Computed values

Cd2SeTe [R3m], biaxially strained by +2% in the (0001) plane by PBE => lattice strain perpendicular to the (0001) planes -1.538 %
Zr3Se2S4 [P-1], +1% biaxial strain in the (001) plane by r²SCAN+D3(BJ) => maximum first-shell bond length around selenium 2.700 Å, lattice strain perpendicular to the (001) planes -0.466 %
LuGaO3 [P63/mmc], -0.5% biaxial strain in the (0001) plane by HSE06@PBE => calculated E_g (direct) 4.755 eV
Sc2BiTiO6 [R32], with the lattice vectors of TiYSc2O6 by SCAN => calculated band gap 0.00 eV